Calculations on a neutral S vacancy in CdHgSTe [P3m1] (36-atom cell) with DFT (PBE) yield a mean radial displacement of the defect's first coordination shell (positive outward) of 0.726 angstrom and a largest host-atom relaxation distance of 0.762 angstrom. With DFT (PBEsol), we obtain for the neutral Va_{Mg} defect (4-fold site) in Ti3Mg2O8 [P63mc, no. 186] (supercell of 26 atoms) a mean radial displacement of the defect's first coordination shell (positive outward) of 0.154 angstrom and a largest host-atom relaxation distance of 0.182 angstrom. Calculations on the neutral Ge_{Si} defect (4-fold site) in Si2CGe [P3m1, no. 156] (supercell of 36 atoms) with DFT (r2SCAN) yield a mean radial displacement of the defect's first coordination shell (positive outward) of 0.051 angstrom and a largest host-atom relaxation distance of 0.061 angstrom. Calculations on the neutral Sb_{As} defect in BAlAsSb [Pmm2, no. 25] (supercell of 32 atoms) with DFT (PBEsol) yield a mean radial displacement of the defect's first coordination shell (positive outward) of 0.153 angstrom and a largest host-atom relaxation distance of 0.171 angstrom. With DFT (PBE), we obtain for the neutral Va_{Zr} defect in baddeleyite (ZrO2) (supercell of 24 atoms) a mean radial displacement of the defect's first coordination shell (positive outward) of 0.184 angstrom and a largest host-atom relaxation distance of 0.364 angstrom. Calculations on the neutral Va_{S} defect (site 4 of 4) in W3TaS8 [Pmm2, no. 25] (supercell of 24 atoms) with PBE+D3(BJ) yield a mean radial displacement of the defect's first coordination shell (positive outward) of -0.034 angstrom and a largest host-atom relaxation distance of 0.045 angstrom. Calculations on a neutral O vacancy (next to 2 Al, 1 Ga and 1 Mg) in Mg2GaAl3O8 [C2/m] (28-atom cell) with DFT (PBE) yield a mean radial displacement of the defect's first coordination shell (positive outward) of -0.036 angstrom and a largest host-atom relaxation distance of 0.618 angstrom. Calculations on the neutral As_{In} defect in AlInPAs [R3m, no. 160] (supercell of 28 atoms) with DFT (PBEsol) yield a mean radial displacement of the defect's first coordination shell (positive outward) of -0.013 angstrom and a largest host-atom relaxation distance of 0.098 angstrom. Calculations on a neutral O vacancy in Li6ZnO4 [P42/nmc] (44-atom cell) with DFT (PBE) yield a mean radial displacement of the defect's first coordination shell (positive outward) of 0.051 angstrom and a largest host-atom relaxation distance of 0.398 angstrom. Calculations on the neutral Va_{Te} defect (site 3 of 3) in MoWSTe3 [P3m1, no. 156] (supercell of 24 atoms) with rev-vdW-DF2 yield a mean radial displacement of the defect's first coordination shell (positive outward) of -0.019 angstrom and a largest host-atom relaxation distance of 0.053 angstrom. Calculations on the neutral Va_{O} defect (site 1 of 2) in FeBi2ScO6 [R3, no. 146] (supercell of 30 atoms) with DFT (PBEsol) (remark: not the ground state) yield a mean radial displacement of the defect's first coordination shell (positive outward) of 0.042 angstrom and a largest host-atom relaxation distance of 0.151 angstrom. Calculations on the neutral Va_{Lu} defect in Al2YLuO6 [Imm2, no. 44] (supercell of 40 atoms) with DFT (PBE) yield a mean radial displacement of the defect's first coordination shell (positive outward) of 0.177 angstrom and a largest host-atom relaxation distance of 0.178 angstrom. Calculations on the neutral In_{Ga} defect (site 2 of 2) in Ga3In4As7 [P1, no. 1] (supercell of 28 atoms) with DFT (PBEsol) yield a mean radial displacement of the defect's first coordination shell (positive outward) of 0.127 angstrom and a largest host-atom relaxation distance of 0.133 angstrom. Calculations on a neutral C vacancy (next to 5 Ta and 1 Ti) in Ta2TiC3 [I4/mmm] (30-atom cell) with DFT (PBEsol) yield a mean radial displacement of the defect's first coordination shell (positive outward) of 0.079 angstrom and a largest host-atom relaxation distance of 0.087 angstrom. With DFT (PBE), we obtain for the neutral S_{Se} defect in Pb4S2SeTe [R3m, no. 160] (biaxial ε_∥ = -2% on (0001), 32 atoms/cell) a mean radial displacement of the defect's first coordination shell (positive outward) of -0.056 angstrom and a largest host-atom relaxation distance of 0.084 angstrom. Calculations on a neutral Se-on-S antisite in Pt3S2Se4 [C2/m] (27-atom cell) with PBE+D3(BJ) yield a mean radial displacement of the defect's first coordination shell (positive outward) of 0.030 angstrom and a largest host-atom relaxation distance of 0.037 angstrom.